Q: What does PBEsol give for rhombohedral Sn5S2Se3 (No. 166)?
A: The formation enthalpy is -0.5 eV atom⁻¹.

Q: What does DD-r²SCANH give for AsSBr (P-1) (at 6 GPa)?
A: The computed VBM–CBM gap is 1.6 eV.
In experiments on AsSBr (phase not stated) at ambient pressure, the band gap is 2.5 eV (thermal gap from conductivity, conductivity versus temperature).

Task: estimate the HSE06 result for rhombohedral CdCaPH (No. 166) (constrained to the CaZnPH lattice).
Answer: computed VBM–CBM gap 1.1 eV

Task: estimate the PBEsol result for orthorhombic strontium calcium gold arsenide SrCaAu2As2 (No. 44).
Answer: GH 33.10 GPa, polycrystalline Young's modulus (Hill) 85.09 GPa, Γ-point frequency of the computational cell's topmost phonon branch 210.9 cm^-1, ν_VRH 0.285, vL (polycrystal) 3.689 km s⁻¹ and polycrystalline shear wave velocity 2.022 km s⁻¹